Computed values

Calculations on the (11-20) surface of VSnH (P-6m2) (8.1 Å film) with DFT (PBEsol) yield a separation of the film's two opposite outermost atomic planes of 6.741 Å and a shortest nearest-neighbor distance of 1.677 Å. With r2SCAN meta-GGA, we obtain for the (110) surface of fluorite-type ScH2 (Fm-3m) (8.4 Å film) a separation of the film's two opposite outermost atomic planes of 6.990 Å and a shortest nearest-neighbor distance of 1.953 Å. With DFT (PBE), we obtain for the (11-20) facet of Li2RbH3 (P-3m1) (5.0 Å thick film) (remark: doubtful: the cells may differ in a second way, such as a distortion that only some of them made, so their differences needn't come from the stated change) a separation of the film's two opposite outermost atomic planes of 5.530 Å and a shortest nearest-neighbor distance of 1.774 Å. Calculations on the (1 0 0) facet of polar orthorhombic zirconium dioxide (5.3 Å thick film) with DFT (PBEsol) yield a separation of the film's two opposite outermost atomic planes of 4.485 Å. With DFT (PBEsol), we obtain for the (100) surface of Zn5S4Te (I-4m2) (7.8 Å film) (remark: doubtful: the cells may differ in a second way, such as a distortion that only some of them made, so their differences needn't come from the stated change) a separation of the film's two opposite outermost atomic planes of 6.895 Å. Calculations on the (1 0 0) facet of FeMnCaAs2 (I-4m2) (3.8 Å thick film) with DFT (PBEsol) (remark: doubtful) yield a separation of the film's two opposite outermost atomic planes of 4.019 Å and a shortest nearest-neighbor distance of 2.274 Å. With r2SCAN meta-GGA, we obtain for the (10-11) facet of titania (P3_121) (3.9 Å thick film) a separation of the film's two opposite outermost atomic planes of 2.000 Å. Calculations on the (0 0 1) facet of manganese ditelluride (Pa-3) (10.1 Å thick film) with DFT (PBE) yield a separation of the film's two opposite outermost atomic planes of 8.600 Å. With DFT (PBE), we obtain for the (0 0 1) facet of cubic potassium tetrahydroborate (F-43m) (10.0 Å thick film) a separation of the film's two opposite outermost atomic planes of 8.206 Å and a shortest nearest-neighbor distance of 1.229 Å. Calculations on the (110) surface of TiCrH (Amm2) (5.0 Å film) with DFT (PBEsol) (remark: doubtful) yield a separation of the film's two opposite outermost atomic planes of 4.218 Å and a shortest nearest-neighbor distance of 1.733 Å. Calculations on the (11-20) facet of AlLaH6 (R-3m) (12.9 Å thick film) with DFT (PBEsol) yield a separation of the film's two opposite outermost atomic planes of 11.98 Å and a shortest nearest-neighbor distance of 1.704 Å. Calculations on the (11-20) facet of calcium nitride hydride (P-3m1) (5.3 Å thick film) with DFT (PBE) yield a separation of the film's two opposite outermost atomic planes of 3.364 Å and a shortest nearest-neighbor distance of 2.151 Å.